First-principles data

When a (100) film of Ba3AuAg3 (about 11 Å thick (on the ordered crystal's own axes), with Cd for the outermost Ag) is calculated with optPBE-vdW, the workfunction is 2.72 eV. We ran PBEsol on the (100) surface of Zn2CuPd6 (space group No. 69) (8.0 Å film) and found that its workfunction is 5.03 eV. When vanadium on the tin site in a sheet of Sn2TiS6 (12.5% V) is calculated with LDA, the workfunction is 6.38 eV. We ran HISS+SOC on a film, in (100) orientation, of AlAu6Pd2 (about 14 Å thick (on the ordered crystal's own axes), with Cu for the outermost Au) and found that its workfunction is 4.78 eV. We ran r²SCAN on the (110) surface of ordered Ba0.5Sr0.25Ca0.25 (space group No. 216) (6.6 Å film) and found that its workfunction is 2.35 eV. We ran r²SCAN on the (100) surface of PtMg2SrSi (space group No. 107) (8.8 Å film) and found that its workfunction is 3.40 eV. We ran PBEsol on the (10-11) surface of SnPd4Y2 (space group No. 166) (11.6 Å film) and found that its workfunction is 3.32 eV. We ran HSE06 on the (110) surface of CsCl-type TlLa (5.5 Å film) and found that its workfunction is 3.00 eV. We ran r²SCAN on the (001) surface of AlIr8 (space group No. 139) (7.7 Å film) and found that its workfunction is 5.43 eV. We ran r2SCAN+D3(BJ) on a 2D form of PtSe4 (space group No. 14) (1 layer) and found that its workfunction is 5.04 eV. We ran HSE06 on a film, in (100) orientation, of ordered Hf0.8Ti0.2C (about 7 Å thick ({310} on the underlying cubic axes), with Ge for the outermost C) and found that its workfunction is 3.69 eV. We ran HSEsol on the (010) surface of Sn2ZnNiPt2La3 (space group No. 38) (12.9 Å film) and found that its workfunction is 2.64 eV. We ran HSE06 on the (100) surface of ZnNiRhHf (space group No. 119) (4.0 Å film) and found that its workfunction is 4.08 eV. When a film, in (100) orientation, of RuCaP (about 12 Å thick (on the ordered crystal's own axes), with Sr for the outermost Ca) is calculated with r²SCAN, the workfunction is 2.62 eV. When the (010) surface of PdLa2Ge2 (space group No. 12) (8.8 Å film) is calculated with PBEsol, the workfunction is 3.31 eV. When the (100) surface of CoBaSi2 (space group No. 59) (5.8 Å film) is calculated with PBEsol, the workfunction is 3.22 eV. When the (110) surface of MgNbRuAl (space group F-43m) (13.3 Å film) is calculated with HISS (remark: doubtful), the workfunction is 4.34 eV. We ran PBEsol on the (100) surface of Ni3Ir8 (space group No. 12) (8.1 Å film) and found that its workfunction is 5.32 eV. When a film, in (100) orientation, of Cu7Ag (about 7 Å thick, with Rh for the outermost Ag) is calculated with r²SCAN, the workfunction is 4.61 eV. When the (101) surface of Ag2AuMg3 (space group No. 123) (9.3 Å film) is calculated with r²SCAN, the workfunction is 3.63 eV. We ran PBEsol on the (10-10) surface of Sc2InN (space group P63/mmc) (11.2 Å film) and found that its workfunction is 3.26 eV. We ran BEEF-vdW on the (11-20) surface of Ca3La2 (space group R-3m) (7.5 Å film) and found that its workfunction is 2.94 eV. We ran r²SCAN on a film, in (110) orientation, of Rh8Ti (about 11 Å thick ({100} on the underlying cubic axes)) and found that its workfunction is 4.80 eV. When the (001) surface of OsGa2 (space group Fddd) (10.9 Å film) is calculated with BLYP, the workfunction is 4.07 eV.